Computed values

Q: What does PBEsol give for 36H-SiC (+0.5% biaxial strain parallel to (0001))?
A: The computed bandgap is 1.7 eV.
Experiment gives unstrained SiC (3C) a band gap of 2.3 eV (indirect; same value listed for 0 K and room temperature).

Task: estimate the LDA result for hafnium tantalum tin telluride (HfTaSnTe6) [P3m1].
Answer: density of states N(E) averaged over approximately E_F ± 0.2 eV 0.542 states/eV per atom

Q: What does r2SCAN+D3(BJ) give for TaSe5 [Cmcm] (+1% biaxial strain in the (100) plane)?
A: The density of states N(E) averaged over approximately E_F ± 0.4 eV is 0.327 states/eV per atom, the strain energy per atom is 1.000 meV/atom and the ⟨σ_∥⟩ (tension positive) is 0.614 GPa.

Task: estimate the LDA result for CsMoSO6 [P312].
Answer: density of states N(E) averaged over approximately E_F ± 0.2 eV 0.294 states/eV per atom, spin polarisation near the Fermi level 7.48 % and largest local spin magnetic moment μ_spin 0.125 μ_B

Task: estimate the PBEsol result for cesium potassium yttrium bromide (Cs2KYBr6) [Fm-3m] (+2.4% biaxial strain parallel to (001)) (remark: doubtful).
Answer: directional harmonic mean hole mass ⟨1/m_h*⟩⁻¹ 1.788 m_e

Q: What does PET-OMat-S (machine-learned potential) give for the Ru-Cu compound Ru4Cu [Immm] (-1.2% biaxial strain parallel to (001))?
A: The average volume per atom is 13 A^3/atom.

Task: estimate the LDA result for Ru3Rh [Pmm2].
Answer: average volume per atom 13 A^3/atom

Q: What does HSE06 give for Ca2IrAlO6 [C2/m]?
A: The largest local spin magnetic moment μ_spin is 1.216 μ_B.

Q: What does HSE06 give for rock-salt CaO [Fm-3m]?
A: The electron band mass is 0.55 m_e.
Experimentally, CaO (phase not stated) has an electron mass of 0.68 m_e (700 to 800 K, polaron, Hall mobility).

Q: What does PBEsol give for molybdenum copper boride (MoCu2B4) [Immm] (under uniaxial strain of +1.5% in the [010] direction)?
A: The density of states N(E) averaged over approximately E_F ± 0.2 eV is 0.558 states/eV per atom, the strain energy per atom is 1.370 meV/atom and the σ_uniaxial (tensile > 0) is 3.648 GPa.

Task: estimate the PBEsol result for the Mn-Ni-In compound MnNi2In3 [P4/mmm] (P = 6 GPa).
Answer: dilatation ΔV/V -4.421 %

Task: estimate the r2SCAN+D3(BJ) result for SiH8 [I-4m2] (P = 1 GPa) (remark: doubtful).
Answer: electron band mass 0.72 m_e

Task: estimate the rev-vdW-DF2 result for hafnium zirconium molybdenum nitride (HfZrMo2N4) [P3m1].
Answer: formation enthalpy -0.9 eV per atom

Q: What does r2SCAN give for MgHgS2 [Cm]?
A: The average volume per atom is 24 A^3/atom.

Task: estimate the PBEsol result for Au4In3Sb3 [P3m1] (-1% biaxial strain in the (0001) plane).
Answer: density of states N(E) averaged over approximately E_F ± 0.2 eV 0.367 states/eV per atom, strain energy per atom 1.497 meV/atom and ⟨σ_∥⟩ (tension positive) -1.007 GPa

Q: What does rev-vdW-DF2 give for 4H-SnS2 [P63mc] (at 8 GPa)?
A: The average volume per atom is 20 A^3/atom.

Task: estimate the SevenNet-0 (machine-learned potential) result for niobium vanadium germanide (NbV2Ge6) [C222] (-2.25% biaxial strain parallel to (010)).
Answer: strain energy per atom 11.86 meV/atom and ⟨σ_∥⟩ (tension positive) -5.505 GPa

Task: estimate the PBEsol result for Bi2Te3O10 [C2/c].
Answer: electron band mass 2.89 m_e

Task: estimate the HSE06 result for zinc arsenide (Zn3As2) [P-3m1] (cell parameters taken from Zn3Sb2).
Answer: density of states N(E) averaged over approximately E_F ± 0.2 eV 0.165 states/eV per atom

Task: estimate the LDA result for TiPdSi2 [P4/mmm] (+2% biaxial strain in the (001) plane) (remark: doubtful).
Answer: Fermi velocity averaged over the Fermi surface 4.188 10⁵ m/s

Q: What does HSE06 give for CoMnVS4 [Cm] (spins parallel)?
A: The magnetic moment is 0.4 Bohr magnetons per atom.

Task: estimate the HSE06 result for Cu6Pb [R-3m].
Answer: density of states N(E) averaged over approximately E_F ± 0.2 eV 0.229 states/eV per atom, C11 166.1 GPa, C12 76.28 GPa, C13 74.06 GPa, C33 102.1 GPa and C44 22.15 GPa

Task: estimate the TASK result for CO2 [Pa-3] (P = 6 GPa).
Answer: computed lowest direct band-gap energy E_dir 9.318 eV

Q: What does vdW-DF3-opt2 give for Ca2Ir4GaSi3 [P-4m2]?
A: The density of states N(E) averaged over approximately E_F ± 0.2 eV is 0.393 states/eV per atom.